Calculated properties

Within HSE06, monoclinic (P21/c) HfO2 with Al on 12.5% of the cation sites, Si on 6.25% of the cation sites and compensating vacancies on 3.12% of the O sites (stress-free, one quasi-random Hf26Al4Si2O62 cell) is found to have a one third of the trace of the static dielectric tensor at fixed strain of 16.5, a lowest principal static κ at fixed strain of 14.9, an intermediate principal value of the clamped static dielectric tensor of 16.9 and a highest principal static k value at fixed strain of 17.6.
Within ωB97M-V//ωB97X-D3(BJ), the gas-phase dissociative electron attachment e⁻ + Ni(EtCp) → Ni⁻ + EtCp (remark: not checked against measurements) is found to have a minimum energy thermochemically required for the reaction at 0 K of 1.75 eV.
the D023 Al3Zr(114) / 7.7 F atoms per nm² / D023 Al3Zr(114) junction (lower layer first, close-packed directions parallel, aligned electrodes) was studied in RPBE (remark: the same calculation in r2SCAN missed its lab check; an idealized interface; the parted faces rebuild), where its W_sep (weakest cleavage plane) equals 1.01 J/m².
Co(0001) with Ti in a quarter of its top layer was studied in RPBE (remark: the added element's arrangement is assumed), where its surface d-band centre of Co, referenced to the Fermi energy equals -1.29 eV and its surface d-band centre of Ti, referenced to the Fermi energy equals 0.72 eV.
The Vac_La-Si_La associate in hexagonal La2O3 (P-3m1, no. 164) (charge -2, atom: O with 3 La at 2.28 to 2.31 Å, 2.5 Å from the defect) was studied in PBEsol ΔSCF on r²SCAN geometries (remark: such values missed their lab check), where its O 1s XPS chemical shift vs. the equivalent site in the defect-free crystal equals -0.60 eV and its O 1s BE shift referenced to the mean over O sites in the pristine host equals -0.47 eV.
HCl adsorbed on Si-terminated tetragonal MoSi2(112) was studied in optB88-vdW//rev-vdW-DF2 (remark: the same calculation in rev-vdW-DF2 missed its lab check), where its surface binding energy of the adsorbate, Eb (negative if bound) equals -0.30 eV.
Within transition-state theory on rev-vdW-DF2//r²SCAN+rVV10 (no better than guessing on published processes), the initial uptake of (cyclopentadienyl)tris(dimethylamido)hafnium after the inhibitor HCOOH (100 Pa; a layer with a one-molecule gap in each cell wherever it stays) on clean Cu(111) vs. amorphous SiO2 with 4.1 OH/nm² (partial pressure of the precursor: 10 Pa) (remark: this method missed its lab check on sticking probabilities; first steps on ideal surfaces, not a film's selectivity; one patch of a glass that a learned potential made; the slab has a lower form; this approach missed its lab check on selectivity; uptake on SiO2 is rough) is found to have a log10 of the uptake selectivity for Cu(111) over SiO2 (ratio of rates) at 350 °C of -2.8.
Within r²SCAN+rVV10 on r²SCAN geometries, cleavage through a sheet of Mg on Si sites in the (111) plane of Si (Fd-3m) (1.95 Mg per nm² or 1 per 4 primitive cells of the plane, neutral cell, cut between atomic planes 2.36 Å apart) (remark: not checked against measurements; may depend on the slab's thickness; less certain, as the guest may lift the face's reconstruction) is found to have a change in relaxed work of separation per Mg atom (bulk-to-surface segregation energy, negative if embrittling) of -2.59 eV, a relative change in relaxed W_sep vs. the pure crystal of -24.5 % and an ideal work of separation to form two relaxed surfaces of 2.49 J/m².
Within HSE06, polar orthorhombic (Pca21) HfO2 with Al on 12.5% of the cation sites, Ti on 6.25% of the cation sites and compensating vacancies on 3.12% of the O sites (stress-free, one quasi-random Hf26Al4Ti2O62 cell, single domain, axis 1 the long one and 3 along the polarization as counted from fluorite) (remark: not checked against measurements; the polar phase is strongly distorted) is found to have an effective thin-film piezoelectric constant d33,f, clamped in plane, along c of -5.60 pm/V.
Within RPBE on r²SCAN geometries, substitutional Nb on the Ta site in amorphous Ta4N5 (sample mean, one value per site) (remark: not checked against measurements; a learned potential made the glass) is found to have a substitutional formation energy referenced to bulk Nb and bulk Ta of -0.03 eV.
A Zn atom (with a share of the trapped electrons; neighbours O at 1.92, 2.01 and 2.09 Å; nearest metal In at 2.65 Å; 4.87 Å from the defect) at interstitial H (charge -1; as a hydroxyl; nearest metals In at 2.6 Å, In at 2.8 Å, Zn at 2.8 Å, In at 2.9 Å and Zn at 3.0 Å) in a-In–Ga–Zn–O with cation ratio In:Ga:Zn = 4:2:3 was studied in LAK on r²SCAN geometries (remark: such values missed their lab check; a learned potential made the glass; it may ionize in a larger cell; metals trap two of the electrons, and in HSE06 such forms are almost never as stable as charge +1), where its ⁶⁷Zn quadrupolar coupling constant C_Q equals -18.7 MHz and its quadrupole asymmetry parameter η equals 0.61.
The reaction La-O + NH3 → La-NH2 + H-O of one molecule with one La-O bond in amorphous-phase LaAlO3 (at one 2.37 Å bond picked for a low product, with the attacked La bonded to 6 O, and the leaving O to 4 La at angles of 96°, 115° and 138° to the bond) was studied in PBE0-D3(BJ) on r²SCAN+rVV10 geometries (remark: the same calculation in r2SCAN+rVV10 missed its lab check on reaction energies; a learned potential made the glass; other bonds change too; the search is unsure in glasses with a metal; the attacked bond doesn't fully break), where its net reaction energy E_rxn (reference: molecule in vacuum and empty glass matrix, negative values favorable) equals -0.88 eV.
Within r²SCAN+rVV10, the etch step (*Ge)(*GeH)2GeF + HF(g) + HF(g) → (*Ge)(*GeH)GeF2 + *GeH2 + HF(g) (HF breaking the Ge-Ge chain bond, with a second HF as the proton's relay) on Ge(110), with one H on each top Ge atom (1.36 nm² cell) (remark: this method missed its lab check on barriers) is found to have an activation barrier relative to the adsorbed reactants of 2.25 eV, a relative TS energy (separated reactants = 0) of 1.34 eV and a reverse barrier height measured from the adsorbed product state of 1.34 eV.
The reaction Al* + TMEDA(g) → Al(TMEDA)* (TMEDA = tetramethylethylenediamine) at a top Al atom (originally bonded to 4 F and 2 O) on amorphous AlOF (in a rebuilt form of the surface, 1.39 nm² cell) was studied in r²SCAN+rVV10 (remark: not checked against measurements; a state may be metastable; one site of one small amorphous model), where its reaction energy ΔE for taking up the ligand equals -1.65 eV.
Within PBEsol with a finer k-mesh on r²SCAN+rVV10 geometries, tetragonal-phase (P4mm) PbZr0.5Ti0.5O3(001) with IrO2-terminated SrIrO3(001) top and bottom contacts shorted together (17 cation planes thick, ending in PbO, ordered alloy, cubic perovskite SrIrO3 strained to fit the film, abrupt single-domain model) (remark: the same calculation in r2SCAN+rVV10 missed its lab check; sensitive to spin; includes any change in the interface's bonding) is found to have a change in electron Schottky barrier height on polarization reversal (P away from minus toward the electrode) of 1.10 eV.
Within DD-r²SCAN, the Vac_Al-N_O associate in θ-Al2O3 (C2/m, no. 12) (lowest-energy configuration for each charge state) (remark: not checked against measurements) is found to have a relaxation volume in charge state -2 with the Fermi level at the valence band maximum of -0.6 Å^3 and a relaxation volume in charge state -2 with the Fermi level at the conduction band minimum of -15.1 Å^3.
Within RPA@PBEsol//r²SCAN+rVV10, TiCl4 on p(2×2)-O/Ru(0001), 0.25 ML O in hcp hollows (molecularly adsorbed at 0.99 per nm²) (remark: not checked against measurements; partly dissociated, with a bond stretched by over 18%; at best metastable, as a reacted form is lower in r2SCAN+rVV10; a bond of the surface opens) is found to have an adsorption energy, negative when adsorption is favourable of -2.55 eV.
PhSH adsorbed on bare Cu2O(111) (molecularly adsorbed at 0.81 per nm²) was studied in RPBE-D3//r²SCAN+rVV10 (remark: not checked against measurements), where its adsorption energy, negative when adsorption is favourable equals -1.87 eV.
Within r²SCAN ΔSCF on r²SCAN+rVV10 geometries, an N atom (in C6H18HfN3; bonded to 2 C and Hf; one of 3 alike) of the adsorbed product of the step O-H* + Hf(NMe2)4 → O-Hf(NMe2)3* + HNMe2 on TiN(111) covered by 2/3 ML O + 1/3 ML OH, both on the N sites that continue the bulk lattice (adsorbate coverage of 1.08 per nm²) (remark: its lab check passed, but had no case like this; an idealized termination; the product may have lower forms) is found to have an initial-state contribution to the substrate-referenced nitrogen 1s binding-energy shift of -0.51 eV.
SiH2CH3* → SiHCH3* + H* on W(110) was studied in harmonic transition-state theory on r²SCAN+rVV10//rev-vdW-DF2 (remark: the same calculation in rev-vdW-DF2 missed its lab check on barriers), where its 300 °C reverse rate constant per site at unit coverages, log10(k/s⁻¹) equals 8.3.
a 4-atom Ta cluster on Cu(111) (unreacted with the surface) was studied in PBEsol (remark: the same calculation in r2SCAN+rVV10 missed its lab check), where its energy of the heaped or upright form less the flat-lying form equals 0.66 eV.
a free-standing (100) slab of polar orthorhombic (Pca21) HfO2 with 6 cation layers (ε_biaxial = -3%, bare slab, polar axis ∥ [001]) was studied in one-shot HSE06 on r²SCAN+rVV10 orbitals and geometries (remark: not checked against measurements; the k-mesh can miss a band edge), where its depth of the bulk conduction band minimum below the mean vacuum level of the two faces equals 2.84 eV.
Within HSE06 on r²SCAN geometries, an In atom (with a share of the trapped electrons; neighbours O at 2.04, 2.06, 2.08 and 2.13 Å; nearest metal In at 3.02 Å; 2.73 Å from the defect) at an O vacancy (charge 0; the missing O was bonded to 3 In and 1 Zn; nearest metals In at 1.8 Å, Zn at 2.4 Å, In at 2.6 Å, In at 2.7 Å and In at 3.0 Å) in amorphous oxide of In and Zn in the atomic ratio 5:1 (remark: such values missed their lab check, which had only other elements; a learned potential made the glass; it may ionize in a larger cell; the sign means little, as η is near 1) is found to have a nuclear quadrupole interaction constant C_Q(¹¹⁵In) of 360 MHz and a quadrupole asymmetry parameter η of 0.90.
Cu_i in quartz (SiO2) (P3221, no. 154) (charge 0, spin 1/2, about C2 symmetry, nucleus: Si with 4 O at 1.64 to 1.71 Å and 1 Cu at 2.33 Å, 2.33 Å from the atom with the most spin) was studied in r²SCAN on HSE06 geometries (remark: this charge is never the stable one; the isotropic part lacks core polarization), where its ²⁹Si a_iso equals -213 MHz and its silicon-29 dipolar hyperfine coupling constant (A∥ − A_iso)/2 equals -16.5 MHz.
The initial uptake of (cyclopentadienyl)trimethoxohafnium with no inhibitor on clean Mo(110) vs. amorphous SiO2 with 4.1 OH/nm² (partial pressure of the precursor: 10 Pa) was studied in transition-state theory on r²SCAN+rVV10 (no better than guessing on published processes) (remark: this method missed its lab check on sticking probabilities; first steps on ideal surfaces, not a film's selectivity; one patch of a glass that a learned potential made; the slab has a lower form; this approach missed its lab check on selectivity; uptake on Mo(110) may be too high), where its log10 of the uptake selectivity for Mo(110) over SiO2 (ratio of rates) at 150 °C equals 0.0, its log10 of the uptake selectivity for Mo(110) over SiO2 (ratio of rates) at 250 °C equals 0.0 and its log10 of the uptake selectivity for Mo(110) over SiO2 (ratio of rates) at 350 °C equals 0.6.
Within r²SCAN+rVV10, a self-standing CeO2(110) film of 8 cationic layers derived from the bulk Fm-3m fluorite structure (uncapped, lattice free to relax in plane, pre-relaxation areas) (remark: not checked against measurements; the k-mesh can miss a band edge) is found to have a depth of the bulk conduction band minimum below the mean vacuum level of the two faces of 3.34 eV.
Within r²SCAN+rVV10, an unsupported 6-cation-layer slab model of the rutile (P42/mnm) TiO2 (101) surface (2×1 surface unit cell, area 50 Å², HF adsorbed on both sides, 5 on each) (remark: not checked against measurements) is found to have an average metal–oxygen bond distance for surface O bonded to 3 cations of 1.95 Å, a mean QTAIM charge of surface O with 3 nearest-neighbour cations of -1.17 e, an average M–OH bond length for surface OH coordinated to 2 cations of 1.99 Å, a mean net Bader charge of OH bridging 2 cations at the surface of -0.58 e, a mean q_Bader of H2O at the surface (cation coordination number 0) of 0.06 e and a mean d(M–H2O) for surface H2O bonded to 1 cation of 2.05 Å.
Within HSE06 (relaxed in HSE06), N_O in amorphous In-Ga-Zn-O (In:Ga:Zn = 1:3:2) (site-averaged value) (remark: a learned potential made the glass; not checked against measurements, and a related check on crystals missed; the RPA puts such levels lower in energy) is found to have a (+1/-1) transition level below the conduction band of 1.23 eV.
Within r2SCAN, the hexagonal SiC (01-12) surface (P63mc, no. 186) (4H polytype, 16.5 Å slab, relaxed in the 1×1 cell, a cut that shares one atomic plane's atoms between the two sides, with C outermost on both sides, on one of the slab's two faces, for the outermost C atom) (remark: may depend on the slab's thickness) is found to have a minimum C-Si distance of 1.769 Å, a local magnetic moment of 0.00 Bohr magnetons and a shortest C-C interatomic distance of 1.387 Å.
Within PBEsol + transition-state theory with r²SCAN vibrations, cubic cobalt silicide (CoSi) (P213, no. 198) (Co-rich by 0.2 at.%) (remark: the same calculation in r2SCAN missed its lab check on diffusion in compounds; a lower path may exist) is found to have an Arrhenius activation energy of the Co net-transport diffusion coefficient (not the tracer one) at 300 °C of 2.23 eV, a log10 of the mass-transport (non-tracer) diffusion coefficient of Co in cm²/s at 100 °C of -35.6, a log10 of the mass-transport (non-tracer) diffusion coefficient of Co in cm²/s at 300 °C of -25.1 and a log10 of the mass-transport (non-tracer) diffusion coefficient of Co in cm²/s at 400 °C of -22.2.
the reaction H2* + F* → HF* + H* on Mo(110) precovered with 10.7 F per nm² (1.12 nm² cell) was studied in harmonic transition-state theory on RPBE//rev-vdW-DF2 (remark: an adsorbed state may be short-lived; the layer rearranges into a higher form than its reference, and a lower one may exist; the layer has a lower arrangement that the search missed), where its log₁₀(k1/s⁻¹), forward step, per site with θ = 1 for each adsorbed reactant, T = 200 °C equals 1.9, its log₁₀(k1/s⁻¹), forward step, per site with θ = 1 for each adsorbed reactant, T = 300 °C equals 3.9 and its log₁₀(k1/s⁻¹), forward step, per site with θ = 1 for each adsorbed reactant, T = 400 °C equals 5.2.
the gas-phase reaction [Ga(NEtMe)]2 → 2 Ga(NEtMe) was studied in a collision-limit estimate on PBE0-D3(BJ) (remark: not checked against measurements), where its log₁₀ of the upper-bound high-pressure-limit rate coefficient in s⁻¹ at 200 °C equals 10.1, its log₁₀ of the upper-bound high-pressure-limit rate coefficient in s⁻¹ at 300 °C equals 11.8 and its log₁₀ of the upper-bound high-pressure-limit rate coefficient in s⁻¹ at 400 °C equals 12.9.